DFT results

Compound  Symmetry  System  Functional  Remark  Result
hydroxylated (001) face of anatase-phase TiO2 bearing 4.7 terminal OH groups per square nanometer  -  Ti atom (in I3Ti; bonded to 3 I, and to 2 O of the surface) of the adsorbed product of the step O-H* + TiI4 → O-TiI3* + HI, adsorbed at a surface density of 0.78 × 10¹⁴ per cm²  r2SCAN on r2SCAN+rVV10 geometries  the real surface's full reconstruction is left out; the product may have lower forms  atoms-in-molecules (AIM) charge on Ti in the ground state 1.91 e; Ti Bader charge (core-hole state, incl. hole charge) 1.60 e; extra electrons in the adsorbate's Bader volumes with the core hole relative to the ground state (overestimate of charge transfer) 0.37
zinc-blende ZnS  F-43m  N migration by the vacancy mechanism, path: the lowest for long-range travel, on S's site, paired with a vacancy of S, charge +1  DFT (r2SCAN)  not checked against measurements  lowest eigenvalue of the saddle-point elastic dipole tensor relative to the orientation-averaged ground state (positive for lattice expansion) -6.0 eV; ΔP2 (ΔP1 ≤ ΔP2 ≤ ΔP3), principal values of the saddle-point elastic dipole minus the orientation-averaged ground-state dipole, positive = expansive 3.8 eV; max. principal value of the migration dipole tensor, transition state minus orientational average of the ground state (> 0 for expansion) 8.5 eV
amorphous In-Ga-Zn oxide (In:Ga:Zn = 1:1:2)  -  nearest metal to an H on metal at interstitial H (charge -1)  HSE06 on r2SCAN geometries  such values missed their lab check; a learned potential made the glass; some sites include a lasting rearrangement of the glass; most sites probably have a lower form  average magnitude of C_Q(⁶⁷Zn) over 22 such Zn sites 21.5 MHz; smallest absolute ⁶⁷Zn quadrupole coupling constant C_Q among 22 sites occupied by Zn 5.9 MHz; ⁶⁷Zn C_Q magnitude (max of 22 Zn sites) 44.4 MHz; 1σ scatter of absolute ⁶⁷Zn C_Q values over 22 sites occupied by Zn 9.5 MHz; average of abs(C_Q) for zinc-67 over the 16 sites where it is bound to 3 O and 1 H 22.8 MHz; average of abs(C_Q) for zinc-67 over the 5 sites where it is bound to 4 O and 1 H 19.4 MHz
antiparallel bilayer of CdI2-type CaBr2 midway between AbC AcB and AbC BaC stacking  -  bottom-up stacking notation, uppercase anions  DFT-LDA  not checked against measurements  total energy minus that of the AbC AcB-stacked structure 14.69 meV per unit cell; interlayer distance between facing atomic planes 3.140 Å
TaSi2  P6222  C40 structure, in shear on (0001) along [-12-10], other stresses relaxed  DFT (r2SCAN)  this method missed its lab check  theoretical shear strength at the first true-stress peak 22.6 GPa; τ_ideal/G 0.150
V_P + O near the Al2O3/InP(001) interface with In termination  -  2.0 Å beneath interface 1 in InP, upper cation-terminated (001) InP–Al2O3 interface  TASK  one site in one model; includes a wider rearrangement of the stack; the same calculation in HSE06 missed its lab check  (+1/-1) charge transition level above the VBM of InP 0.97 eV
the reaction Ni(dmap)2* → Ni(CH3N(CH3)CHCH(CH3)O)(dmap)* + H* on Ni/Si-terminated NiSi(111)  -  dmap: 1-dimethylamino-2-propoxide  r2SCAN+rVV10//rev-vdW-DF2  the same calculation in rev-vdW-DF2 missed its lab check; the barrier may be far too high, as the path may not begin at the reactant's lowest pose  TS energy vs. gas-phase reactant -2.83 eV
F_1 on Mo(100)  -  -  transition-state theory on r2SCAN+rVV10 with PBEsol's prefactor  this method missed its lab check on barriers; the slab's magnetism may be an artefact; only a scale, as the barrier is under 3 kT  hop frequency per pathway in the easiest direction at 400 °C 3.4e+11 s⁻¹
bare monoclinic HfO2(-111)  -  surface O atom (bonded to 3 Hf, and to Si of the adsorbate; 0.5 Å below the adsorbate-free surface's top heavy atom) beside intact adsorbed SiH2(NHtBu)2, coverage 0.76 per nm²  r2SCAN ΔSCF on r2SCAN+rVV10 geometries  its lab check passed, but had no case like this; at best metastable, as a reacted form is lower  binding energy Eb of the oxygen 1s level with respect to the vacuum level of the surface without adsorbates (calibrated to one measured line) 536.26 eV; O 1s binding energy shift relative to the substrate peak 0.77 eV; O 1s CLS in the initial-state approximation, relative to the substrate peak 0.43 eV; screening component of the substrate-referenced oxygen 1s binding-energy shift 0.34 eV
amorphous Ga-Zn mixed oxide with a molar Ga-to-Zn ratio of 1:5  -  Zn atom (with a share of the trapped electrons; neighbours O at 1.92, 1.99 and 2.26 Å; nearest metal Zn at 2.49 Å; 3.47 Å from the defect) at interstitial H (charge -1; as a hydroxyl; nearest metals Zn at 2.4 Å, Zn at 2.4 Å, Zn at 2.5 Å, Ga at 2.6 Å and Zn at 2.8 Å)  LAK on r2SCAN geometries  such values missed their lab check; a learned potential made the glass; metals trap two of the electrons, and in HSE06 such forms are almost never as stable as charge +1  ⁶⁷Zn C_Q 32.4 MHz; quadrupole asymmetry parameter η 0.34
amorphous In-Ga-Zn oxide (In:Ga:Zn = 3:2:1)  -  O atom (of a hydroxyl; neighbours Ga at 1.86 Å (which has 4 O), In at 2.19 Å (6 O); H at 0.995 Å; 1.0 Å from the defect) at interstitial H (charge +1; as a hydroxyl; nearest metals Ga at 2.5 Å, In at 2.7 Å, Zn at 2.8 Å, Ga at 3.1 Å and In at 3.1 Å)  DFT (r2SCAN)  not checked against measurements; a learned potential made the glass; includes a lasting rearrangement of the glass; without the cell's charged background, about 0.2 eV higher per unit of positive charge; with the core hole its sign may differ  O 1s BE shift (initial state only) vs. mean O BE of the defect-free film 1.32 eV; defect-induced initial-state shift in the O 1s binding energy of the same atom 1.28 eV
pristine Pd(111)  -  surface Pd atom (bonded to 2 H and 9 Pd, and to Si of the adsorbate; 0.2 Å above the adsorbate-free surface's top heavy atom) beside reacted SiH4 (split into SiH (on Pd) and 3 × H (on Pd)), adsorbed at a surface density of 0.95 × 10¹⁴ per cm²  r2SCAN ΔSCF on r2SCAN+rVV10 geometries  its lab check passed, but had no case like this; other products may be lower  BE(Pd 3d5/2) relative to the Fermi edge with single-line experimental calibration 336.21 eV; Pd 3d5/2 binding energy shift relative to the substrate peak 1.12 eV; Pd 3d5/2 CLS in the initial-state approximation, relative to the substrate peak 0.50 eV; screening component of the substrate-referenced palladium 3d5/2 binding-energy shift 0.62 eV
reaction Rh(MeCp)(chd)* → Rh(cyclo[C(CH2)CHCHCHCH])(chd)* + H* on Rh(111)  -  chd: 1,3-cyclohexadiene  harmonic transition-state theory on RPBE//rev-vdW-DF2  an adsorbate's ring lies on the surface, and has nearly left its metal  lg(k_rev/s⁻¹) at 300 °C, site-normalised, unit coverages 0.9
Ga vacancy-3H complex in the near-interface region of Al2SiO5 on GaN(0001)  -  3.5 Å from the Al2SiO5/Ga-face GaN(0001) interface (interface 1), on the GaN side  DFT (r2SCAN)  one site in one model; includes a wider rearrangement of the stack; not checked against measurements  total binding energy with respect to 3 isolated H atoms (positive = stable), with the charge state held at +1 12.73 eV
gas-phase reaction Sn(CH3)4 + CH3OH → Sn(CH3O)(CH3)3 + CH4  -  -  transition-state theory with Eckart tunneling on PW6B95-D3(BJ)//ωB97X-D3(BJ)  the same calculation in ωB97M-V missed its lab check on rates  log₁₀ of the rate coefficient in cm³ molecule⁻¹ s⁻¹ at 100 °C in the high-pressure limit -32.2; log₁₀ of the rate coefficient in cm³ molecule⁻¹ s⁻¹ at 200 °C in the high-pressure limit -28.3; log₁₀ of the rate coefficient in cm³ molecule⁻¹ s⁻¹ at 300 °C in the high-pressure limit -25.7; log₁₀ of the rate coefficient in cm³ molecule⁻¹ s⁻¹ at 400 °C in the high-pressure limit -23.8
EtSH adsorbed on bare amorphous Al2O3  -  coverage 0.90 per nm², reacted: split into C2H5S (on Al) and H (on O), 1 S-H bond opened  rev-vdW-DF2//r2SCAN+rVV10  not checked against measurements; one small patch, and a learned potential made the glass; other products may be lower  energy change on reactive adsorption of the gas-phase molecule (negative if exothermic) -1.62 eV
bare Cu(111)  -  C atom (bonded to 3 H and C; one of 3 alike) of intact adsorbed tBuNHNH2, coverage 1.14 per nm²  r2SCAN+rVV10  -  C–H bond length 1.09 Å; C–C bond length 1.52 Å; vertical position with respect to the top non-H surface atom prior to adsorption 3.5 Å
Mn_2/SiO2(101) (α-cristobalite, 2.4 OSiMe3 nm⁻², 2.4 OH nm⁻²)  -  non-reacted adsorption configuration  HSE06+D3(BJ)//r2SCAN+rVV10  the same calculation in r2SCAN+rVV10 missed its lab check; may include a change of the surface itself; an atom lies within the surface; rests on an intact structure that is metastable against reacting with the surface  relative energy of the upright or heaped isomer with respect to the flat-lying isomer -0.13 eV
indium-doped wurtzite GaN (16.7% of cation sites)  -  (0001)-oriented film at +2% epitaxial strain, biaxial, one Ga40In8N48 special quasirandom structure, uniform switching through the hexagonal layered (h-BN-type) phase  r2SCAN+rVV10  -  mean anion travel with respect to the cation sublattice 1.221 Å; anion effective charge Z_eff averaged over its displacement -3.04 e
reaction Al(N(CH3)2)(iPr-amd)* → Al(iPr-amd)* + N(CH3)2* on Al/Cu-terminated θ-CuAl2(101)  -  iPr-amd: N,N'-diisopropylacetamidinate  harmonic transition-state theory on RPBE//rev-vdW-DF2  -  log10 kf(200 °C) in s⁻¹ 7.8; log10 kf(300 °C) in s⁻¹ 8.9; log10 kf(400 °C) in s⁻¹ 9.6; lg(k_rev/s⁻¹) at 300 °C, site-normalised, unit coverages 9.8
hydroxylated hexagonal La2O3(0001), with 10.0 OH per nm²  -  C atom (in C12H29N3Ta; bonded to N and 3 C) of the adsorbed product of the step O-H* + Ta(NtBu)(NEt2)3 → O-Ta(NtBu)(NEt2)2* + HNEt2, coverage 0.83 per nm²  HSE06 ΔSCF on r2SCAN+rVV10 geometries  its lab check passed, but had no case like this; one of several forms of this termination; the surface is metastable, as it has a lower form; the product may have lower forms; a little less sure, as it converged slowly  binding energy Eb of the carbon 1s level with respect to the vacuum level of the surface without adsorbates (calibrated to one measured line) 289.48 eV
aqueous Mo–N bond cleavage by HF and H3O⁺ in the MoO2(OH)-NHMoO2OH cluster model of an oxidized molybdenum nitride surface  -  reactants plus 3 explicit H2O, preformed etchant complex conc. 1 M, incoming group attaches to the metal first  ωB97M-V/SMD//B3LYP-D4  this method missed its lab check; includes the metal's uptake of water; the metal may hold too few waters; forms with a further bridge, which can be much lower, were left out  free energy of the pre-reaction complex with respect to the isolated reactants at 25 °C -22.0 kJ mol⁻¹; Gibbs energy of activation for TS1 measured from the separated reactants (Mo-F formation and H transfer, 25 °C) 6.2 kJ mol⁻¹; ΔG(separated reactants → intermediate) at 25 °C, with the bond still intact and a new ligand other than water on the metal -56.3 kJ mol⁻¹; ΔG‡(TS2) with respect to the separated reactants for Mo–N bond scission at 25 °C -20.7 kJ mol⁻¹; G_rel of the product complex (25 °C, reference: infinitely separated reactants) -111.0 kJ mol⁻¹
Sn_4 cluster on clean Si-Co-Si-trilayer-terminated CoSi2(111)  -  putative global minimum, unreacted with the surface  r2SCAN+rVV10  this method missed its lab check  energy per atom to break the cluster up completely into isolated adatoms on the surface -0.54 eV; dissociation energy for loss of one atom as an isolated adatom -0.56 eV; cluster binding energy per atom with respect to atoms in vacuum (> 0 if bound) 4.09 eV; energy to split into supported clusters of 2 and 2 atoms 0.33 eV
nickel interstitial in amorphous WO3  -  total cell charge +2, mean over cells of the lowest-energy site  DFT (r2SCAN)  a learned potential made the glass  q_Bader(Ni) 1.44 e; M_tot 2 μB
CH3CH2I* → C2H5* + I* on Cp-precovered Ir(111) (1.9 Cp/nm²)  -  A = 1.61 nm²  harmonic transition-state theory on RPBE//rev-vdW-DF2  the layer has a lower arrangement that the search missed; any barrier to entering the layer is left out; further bonds break past the saddle  log10 of the reactive uptake coefficient at 300 °C, excluding site blocking by the layer -8.6
monoclinic gallium sesquioxide  -  calcium-vacancy pair (CaGa–VO), CN(O site) = 3 Ga at 1.91 Å on average, CN(Ga site) = 6 O at 2.00 Å on average, total moment 1 μ_B in the 0 charge state and 0 μ_B in the -1 charge state, using the metastable structure of the -1 charge state  DD-r2SCAN  one charge is never the lowest (negative U)  acceptor ionization energy (-/0) 4.06 eV; (-/0) thermodynamic transition level below the conduction band edge 1.48 eV
amorphous In-Ga-Zn-O (In:Ga:Zn = 3:1:1)  -  In atom (bonded to 4 O; to 5 O without the defect; 3.07 Å from the defect) at an O vacancy (charge +2; the missing O was bonded to 4 In; nearest metals In at 2.2 Å, In at 2.5 Å, In at 2.6 Å, In at 2.7 Å and In at 3.1 Å)  DFT (r2SCAN)  such values missed their lab check, which had only other elements; a learned potential made the glass  ¹¹⁵In C_Q -89 MHz; quadrupole asymmetry parameter η 0.76
reaction Ni(iPr-amd)2* → Ni(CH3CH(CH2)NC(CH3)NCH(CH3)CH3)(iPr-amd)* + H* on Al/Ni-terminated NiAl(110) precovered with 21.9 Ni per nm²  -  1.64 nm² cell, iPr-amd: N,N'-diisopropylacetamidinate  harmonic transition-state theory on RPBE//rev-vdW-DF2  the barrier may be far too high, as the path may not begin at the reactant's lowest pose; the surface itself rearranges; the program warned about an electronic state; may be too fast, as any rise to the separated fragments isn't counted  log10 of the reactive uptake coefficient per gas-surface collision at T = 300 °C -10.1
bilayer of H-WSeTe (Se-W-Te from the bottom) on H-WSeTe (Te-W-Se from the bottom) with its upper layer shifted 1/6 of the cell's long diagonal from AbA AcA stacking  -  sites lettered from the bottom, anions in capitals, AbA BaB is at 1/3  r2SCAN+rVV10  not checked against measurements  stacking energy relative to AbA BaB 50.18 meV per unit cell; interlayer distance between facing atomic planes 3.566 Å
OH-terminated amorphous InGaZnO4 (6.9 OH nm⁻²)  -  band of the antisymmetric W-O stretch of O bonded to Ga and W (mixed with the Ga-O stretch of O bonded to Ga and W; one mode per cell) at the reacting site after the step O-H* + O-WF5* → (O)2WF4* + HF (earlier: WF6 binds at O-H and loses F as HF), simulation cell of 1.2 nm²  rev-vdW-DF2  not checked against measurements; one small patch, and a learned potential made the glass; the product may have lower forms  IIR per cell (E ⊥ surface) 8.1 km/mol
pre-reaction complex of the gas-phase abstraction Al(N(CH3)2)3 + Br → Al(CH3NCH2)(N(CH3)2)2 + HBr  -  doublet spin state  PBE0-D3(BJ)//ωB97X-D3(BJ)  not checked against measurements  relative enthalpy ΔH at 298 K (isolated reactants taken as zero) -219.7 kJ mol⁻¹
Ia-3 In2O3 with 4.8×10²⁰ Cl atoms/cm³ occupying 1.04% of the O positions  -  periodic dopants in the neutral charge state, lattice vectors of the r2SCAN-relaxed undoped host, spin-orbit effects omitted  DFT (r2SCAN)  not checked against measurements  valence band edge shift due to doping (lowest split component) -0.139 eV; spectral weight of the lowest VBM-derived level 10 %; dopant-induced energy shift of the second-lowest-lying state split from the valence-band edge -0.004 eV; share of the valence-band-edge spectral weight in the second-lowest split level 88 %